GGA-PBEsol predicts that Ti4Co7Ge6 (Im-3m, #229) (at 6 GPa) has a density of states within about 0.4 eV of the Fermi level of 0.602 states/eV per atom.